DFT results

HfF4(100) with an extra HfF4 formula unit, ligand transfer F* + Si(CH3)4 → CH3* + SiF(CH3)3, which hands CH3 to the added Hf atom (originally bonded to 6 F), periodic surface cell, 1.52 nm² in area / r2SCAN+rVV10 / equilibrium length of the newly formed C-Hf bond in the optimized product structure: 2.16 angstrom
trisilylamine adsorbed on Si(111), with one H on each top Si atom, molecular adsorption, coverage 0.87 nm⁻² / RPBE-D3//r2SCAN+rVV10 (remark: not checked against measurements) / adsorption energy (negative if bound): -0.36 eV
β-Si3N4(0001) surface with OH and NH densities of 6.0 and 6.0 nm⁻², respectively, reaction Ru(tmm)(CO)3 → Ru(tmm)(CO)2* + CO (Ru(tmm)(CO)3 = tricarbonyl(trimethylenemethane)ruthenium) at a full inhibitor layer of (dimethylamino)trimethylsilane (bound by SiMe3(NMe2) + H* → SiC3H9* + C2H7N; 2.0 per nm²), less one molecule per cell,, supercell area 1.50 nm², p_gas = 10 Pa / transition-state theory on optB88-vdW//r2SCAN+rVV10 (remark: not checked against measurements; an unconfirmed saddle; the slab has a lower form; with estimated vibrations) / log10 of the net rate per site in s⁻¹ at 150 °C, ignoring competing reactions: -9.3 / log10 of the net rate per site in s⁻¹ at 250 °C, ignoring competing reactions: -7.5 / log10 of the net rate per site in s⁻¹ at 350 °C, ignoring competing reactions: -6.3
the gas-phase dissociative ionization e⁻ + Si2H3 → SiHSiH⁺ + H + 2 e⁻, parent molecule: disilenyl radical / r2SCAN-D4//ωB97X-D3(BJ) (remark: not checked against measurements) / minimum energy thermochemically required for the reaction at 0 K: 10.25 eV
a-InGaZnO4 obtained at a quenching rate of 270 K ps⁻¹, O atom (bonded to 1 In, 1 Ga and 1 Zn; to 1 In, 1 Ga and 2 Zn without the defect; 3.36 Å from the defect) at interstitial H (charge -1; as a hydroxyl; nearest metals Ga at 2.5 Å, Zn at 2.6 Å, Zn at 2.7 Å, In at 2.7 Å and Zn at 2.8 Å) / HSE06 on r2SCAN geometries (remark: such values missed their lab check; a learned potential made the glass; it may ionize in a larger cell; metals trap two of the electrons, and in HSE06 such forms are almost never as stable as charge +1; includes a lasting rearrangement of the glass) / ¹⁷O C_Q: 4.18 MHz
ferroelectric TaLiO3 in R3c, No. 161, nitrogen-on-oxygen substitution (N(O)) / HSE (remark: an unsure finite-size correction; the host's gap is unsure; not checked against measurements) / (5+/4+) transition level above the valence band: 1.70 eV / (5+/4+) transition level below the conduction band: 3.78 eV
wurtzite AlN with Ca on 16.7% of the cation sites and Hf on 16.7% of the cation sites, (0001) film at -2% biaxial strain, one quasi-random Al32Ca8Hf8N48 cell, single domain / GGA-PBEsol (remark: not checked against measurements) / piezoelectric stress coefficient e33: 1.36 C m⁻² / piezoelectric stress coefficient e31: -0.82 C m⁻² / piezoelectric stress coefficient e15: -0.49 C m⁻² / e31,eff of a substrate-clamped thin film: -1.48 C m⁻²
Ir (fcc) sigma-9 (114)[1-10] symmetric tilt boundary containing F, A = 1.25 nm² per solute / RPBE (remark: only its sign in r2SCAN was checked against measurements; the parted cell's thin grains changed as it relaxed) / Δ(2γ_int) per solute atom in the Rice-Wang model, solute at its most stable site on either fracture surface (negative = embrittling): -3.15 eV
gas-phase dissociation SnH2(CF3)⁺ → SnH2⁺ (as loosely held pieces) + CF3 / ωB97M-V//ωB97X-D3(BJ) (remark: not checked against measurements) / fragmentation energy at 0 K: 1.44 eV
otherwise H-covered Si(001)-2×1, with its top two layers of Ge, reaction Cl* + H* → HCl(g) (recombinative desorption; both atoms leave one Ge atom) with both atoms from the first of two neighbouring top atoms that aren't dimerised (GeH-Cl and GeH-H), 2.36 nm² cell / r2SCAN+rVV10 (remark: not checked against measurements) / E_rxn to fully separated products: 1.41 eV / ΔEr to the adsorbed product state, prior to desorption: 1.19 eV / energy of desorption of the gaseous product: 0.21 eV
gas-phase EI fragmentation pathway MoBr5 + e⁻ → MoBr4 + Br⁺ + 2e⁻ / B2GP-PLYP-D3(BJ)//ωB97X-D3(BJ) (remark: not checked against measurements) / minimum energy thermochemically required for the reaction at 0 K: 13.22 eV
CH3OH* → CH2OH* + H* step on the Al-terminated γ-TiAl(110) slab / rev-vdW-DF2 / length of the breaking C-H bond in the transition state: 1.54 angstrom / modulus of the imaginary harmonic frequency of the transition structure on a rigid slab: 1340 cm^-1 / net QTAIM charge on the adsorbate in the transition state: -0.86 e / ZPE correction to the forward barrier: -0.19 eV
HfZrO4 in Pc, C on O's site next to a vacancy of O, polar orthorhombic phase, Hf and Zr in alternate (001) planes, charge +1, spin 1/2, on the O site with 2 Hf and 2 Zr at a mean 2.19 Å and the O site with 2 Hf and 2 Zr at a mean 2.19 Å, about C1 symmetry / DD-PBE0 on HSE06 geometries (remark: this charge is never the stable one) / spin population summed over all C atoms: 0.68 electrons / spin population summed over all Hf atoms: 0.02 electrons / spin population summed over all O atoms: 0.20 electrons / spin population summed over all Zr atoms: 0.09 electrons
gaseous ZnEt(SiMe3)⁻, doublet, anion of: ethyl(trimethylsilyl)zinc / ωB97X-D3(BJ) (remark: the ion is at best metastable) / ZPE: 4.739 eV
zinc blende ZnO with Sr on 16.7% of the cation sites, stress-free, one quasi-random Zn40Sr8O48 cell / r2SCAN+rVV10 / effective coordination number (ECN) of Zn: 4.0 / mean bond length of zinc atoms: 1.977 angstrom / effective coordination number (ECN) of Sr: 4.1 / mean bond length of strontium atoms: 2.363 angstrom / effective coordination number (ECN) of O: 3.6 / mean bond length of oxygen atoms: 1.992 angstrom
*MoOBr3 → *MoBr3 + *O over Mo(110) / rev-vdW-DF2 (remark: a reactant or product has no intact minimum; further bonds break past the saddle) / length of the breaking Mo-O bond in the transition state: 2.79 angstrom / modulus of the imaginary harmonic frequency of the transition structure on a rigid slab: 43 cm^-1 / net QTAIM charge on the adsorbate in the transition state: -2.06 e / ZPE correction to the forward barrier: -0.01 eV
Co substituting for Si at the (110) twin boundary in MnP-type NiSi, 2.94 solute atoms per nm² / GGA-PBEsol / moment on the Co solute atom: 0.96 μ_B
Y,Ta-codoped polar orthorhombic HfO2 (Pca2₁) with 6.25% Y and 6.25% Ta on the cation sites, zero external stress, single Hf28Y2Ta2O64 SQS cell, lowest-lying free (unconstrained) switching path found, 32-f.u. cell / r²SCAN (remark: not checked against measurements) / ΔEsw (switching barrier): 60.8 meV per formula unit
zincite (ZnO), aluminum-on-zinc substitution (Al(Zn)), defect charge +1, conc. 1E20 cm-3, w/o free-carrier scattering, directional avg. / HSE06 (partly with r2SCAN force constants) + T-matrix and Boltzmann transport (remark: the same calculation in r2SCAN missed its lab check on dopants that give free carriers; the defect's scattering is probably a little low) / κ_lat(200 K): 72.8 W/mK / κ_lat(400 K): 32.5 W/mK / κ_lat(600 K): 20.2 W/mK
a Si dangling bond (backed by three Si) near the interface of HfO2 on Si(001), 0.7 Å into the Si from interface 2, the lower (001) face of Si against HfO2, total charge +1, reaction: Si-H → bare Si + H in a nearby bond / r2SCAN + harmonic transition-state theory (remark: one path at one site in one model; a carrier stays in the bands, so the reacting atoms have another charge; only H's modes are counted; no tunnelling; the same calculation in HSE06 missed its lab check) / forward H/D kinetic isotope effect at 125 °C: 1.6 / forward H/D kinetic isotope effect at 400 °C: 1.5
antiparallel-stacked PtSe2 bilayer in the AbC AcB configuration, biaxial strain ε = -4%, site order: bottom to top, uppercase = anion / LDA (remark: not checked against measurements) / distance from the top atomic plane of the lower layer to the bottom atomic plane of the upper layer: 2.795 angstrom / electrostatic potential step Δφ across the slab (vacuum above minus below): 101.6 mV / interlayer shear mode (SM) frequency for rigid layers: 19.1 cm^-1 / layer-breathing mode (LBM) frequency for rigid layers: 26.5 cm^-1 / change in average atomic-site electrostatic potential from the bottom layer to the top layer: 86.3 mV
oxygen vacancy (V_O) in the vicinity of the Si4O5N2/Si(001) interface, 4.7 Å into the amorphous Si4O5N2 from interface 1, total charge 0, reaction: among the atoms of Si-Si + a free H atom, a step that forms Si-H / HISS (remark: one path at one site in one model; a more direct path may be much lower; a doubtful saddle; no saddle lies above both ends; not checked against measurements) / reverse reaction barrier: 3.39 eV
gaseous Hf(NH2)2(NMe2), name: diamido(dimethylamido)hafnium / B2GP-PLYP-D3(BJ)//ωB97X-D3(BJ) (remark: not checked against measurements) / first vertical ionization energy: 5.68 eV / adiabatic ionisation potential (AIP): 5.55 eV / E(neutral) − E(anion) with both at the neutral equilibrium geometry: 0.19 eV / adiabatic electron affinity EA_ad: 0.30 eV / anion vertical electron detachment energy (VEDE): 0.49 eV
hydroxylated β-Ga2O3(010) surface (5.8 terminal OH nm⁻², 5.8 bridging OH nm⁻²), reaction O-H* + TiCl4 → O-TiCl3* + HCl (first ligand exchange), slab model with a 1.37 nm² lateral cell / ωB97M-V//r2SCAN+rVV10 (remark: r2SCAN+rVV10 missed its lab check on barriers; other bonds change too) / activation barrier relative to an intermediate: 0.82 eV / saddle-point energy relative to the separated reactants: -1.44 eV / reverse activation barrier with an intermediate as starting state: 0.75 eV / overall reaction barrier, maximum energy rise from any state to a subsequent state, including product desorption: 1.11 eV